ordered In₀.₅Ga₀.₅S (space group Pmn2₁) was studied in r2SCAN+rVV10, where its cell volume per atom equals 22.0 Å³/atom.

Ba₂SrAs₄ (space group Fdd2) was studied in r2SCAN+rVV10, where its E_f equals -1.19 eV per atom.

Ag₂S₃ (space group Fdd2) was studied in HSE06 hybrid DFT, where its computed minimum direct band gap equals 1.76 eV and its computed band gap including spin-orbit coupling equals 1.71 eV.

Within r2SCAN meta-GGA, K₄ZnO₃ (space group Cc) is found to have an E_f of -1.36 eV per atom.

In experiments on ZnSnP2 (I-42d), the bulk modulus is 69.4 GPa (chalcopyrite, 298 K). Within r2SCAN meta-GGA, chalcopyrite ZnSnP₂ (space group I-42d) is found to have a bulk modulus B of 74 GPa.

the (111) A15 Nb₃In surface was studied in r2SCAN meta-GGA, where its surface energy σ equals 2.00 J m⁻².

LaSc₄GeN₃ (space group Cmcm) was studied in r2SCAN meta-GGA (remark: the magnetic order is undecided), where its max. atomic moment equals 0.12 μ_B, its saturation magnetic polarisation Js equals 0.10 T and its absolute value of the spin polarization at EF equals 17 %.

CCTO (CaCu₃Ti₄O₁₂) was studied in a learned potential, on slabs that it relaxed and DFT didn't, where its area-weighted surface energy of the Wulff shape (MLIP-relaxed slabs, no DFT relaxation) equals 1.53 J m⁻², its area fraction of the dominant facet family in the Wulff shape (MLIP-relaxed slabs, no DFT relaxation) equals 60 %, its Wulff shape flatness (MLIP-relaxed slabs, no DFT relaxation) equals 1, its elongation of the Wulff construction from slabs optimized with a machine learning interatomic potential but not with DFT equals 1 and its sphericity of the equilibrium crystal shape from slabs relaxed with a machine-learning potential rather than DFT equals 0.96.

Ni2CrCl6 (space group C2/m) was studied in r2SCAN+U+rVV10, where its max. atomic moment equals 3.46 μ_B, its saturation magnetic polarisation Js equals 0.00 T and its ferromagnetic stabilization energy relative to the lowest competing magnetic order equals -7 meV per magnetic atom.

YCoSi₃ (space group I4mm) was studied in r2SCAN meta-GGA, where its ρ equals 4.98 g/cm^3, its energy above the convex hull of competing phases equals 7 meV/atom, its cohesion energy equals 5.19 eV per atom and its DOS at the Fermi level equals 0.28 per eV per atom.

Ac₄SbSi₂O₈Cl (space group P2₁/m) was studied in r2SCAN+rVV10, where its net magnetization equals 0.00 Bohr magnetons per atom.

CuReO₄ (space group P2₁/c) was studied in r2SCAN+U+rVV10, where its modulus of elasticity in shear equals 23 GPa and its Young's modulus equals 62 GPa.

Within r2SCAN meta-GGA, ZrNi₄Zn (space group F-43m) is found to have a net magnetization of 0.00 Bohr magnetons per atom.

Within r2SCAN+U+rVV10, CaNi₄O₈ (space group P6₃/mmc) is found to have an E_f of -1.24 eV per atom.

CsTcO₂F₄ (space group Cm) was studied in r2SCAN+rVV10, where its cell volume per atom equals 17.3 Å³/atom.

Within r2SCAN+rVV10, Pt7Au3Se20 (space group C2/m) is found to have a cell volume per atom of 20.7 Å³/atom.